Simulation summary

With PBEsol on HSE06 geometries, we obtain for the (Va_O + Ca_Zr) complex in monoclinic zirconium(IV) oxide (charge -1, spin 1/2, on the O site with 3 Zr at a mean 2.09 Å, about C1 symmetry, nucleus: Zr with 7 O at 2.06 to 2.27 Å, 3.4 Å from the atom with the most spin) (remark: not checked against measurements) a quadrupolar coupling constant of ⁹¹Zr of -26.1 MHz.